First-principles data

- Ca-Zr-Rh-Al compound CaZrRhAl [F-43m]: PET-OMat-S (machine-learned potential) average volume per atom 19 Å3/atom
- Te₂Se [R3m], at 1 GPa: DFT (LDA) average volume per atom 28 Å3/atom